DFT results

Task: estimate the DFT (PBEsol) result for Fr₂RbLuF₆ (110) (No. 225) (d_slab = 10.2 Å).
Answer: surface formation energy 0.25 J m-2